First-principles data

Calculations on RbFeH3 (P63/mmc) with r²SCAN (remark: the magnetic order is undecided) yield a net spin moment of 0.45 Bohr magnetons per atom.